DFT results

Within r²SCAN, Ti6GaSb (Pm-3, #200) is found to have a largest sphere-integrated spin magnetisation of 0.67 μB.
ZnIrF6 (P-31c, #163) was studied in r²SCAN, where its largest sphere-integrated spin magnetisation equals 0.52 μB, its splitting between spin-up and spin-down bands averaged over the top 1 eV of filled states equals 0.006 eV, its average spin splitting within 1 eV above the conduction band minimum equals 0.00 eV and its relative energy of the lowest-lying non-altermagnetic spin structure (lowest altermagnet taken as zero) equals 0.0 meV per magnetic atom.
Tl2PuS3 (P21/m) was studied in r2SCAN+rVV10, where its largest sphere-integrated spin magnetisation equals 4.03 μB.
CoPt12Sn3 (P4/mmm) was studied in r²SCAN, where its largest sphere-integrated spin magnetisation equals 2.46 μB.
Within r²SCAN, V2Rh3Zn (P4/mmm, #123) is found to have a largest sphere-integrated spin magnetisation of 0.96 μB.
CrMnGaC (P-6m2, #187) was studied in r²SCAN, where its largest sphere-integrated spin magnetisation equals 2.67 μB and its relative energy of the lowest-lying non-altermagnetic spin structure (lowest altermagnet taken as zero) equals -24 meV per magnetic atom.
Gd3VO7 (C222_1, #20) was studied in r²SCAN, where its largest sphere-integrated spin magnetisation equals 6.86 μB, its splitting between spin-up and spin-down bands averaged over the top 1 eV of filled states equals 0.014 eV, its average spin splitting within 1 eV above the conduction band minimum equals 0.003 eV and its relative energy of the lowest-lying non-altermagnetic spin structure (lowest altermagnet taken as zero) equals 0.0 meV per magnetic atom.
Ti4In3 (P6/mmm, #191) was studied in r²SCAN, where its largest sphere-integrated spin magnetisation equals 0.50 μB.
HfZrCo2Zn (Imm2, #44) was studied in r²SCAN, where its largest sphere-integrated spin magnetisation equals 0.88 μB.
Within r2SCAN+U+rVV10, CsRbFe2I8 (C2/m, #12) is found to have a largest sphere-integrated spin magnetisation of 3.83 μB.
MnPdPt2 (I4/mmm, #139) was studied in r²SCAN, where its largest sphere-integrated spin magnetisation equals 4.07 μB.
WCo2Ni (I4/mmm, #139) was studied in r²SCAN, where its largest sphere-integrated spin magnetisation equals 1.13 μB.
RbNi(CN)2Cl (I4/mmm, #139) was studied in r²SCAN, where its largest sphere-integrated spin magnetisation equals 1.61 μB.
MnPd3Pt2 (Cmmm) was studied in r²SCAN, where its largest sphere-integrated spin magnetisation equals 4.13 μB.
TiNbZn (Fmm2, #42) was studied in r²SCAN, where its largest sphere-integrated spin magnetisation equals 0.61 μB.
Ra2LuPuO6 (Fm-3m) was studied in r2SCAN+U, where its largest sphere-integrated spin magnetisation equals 2.77 μB.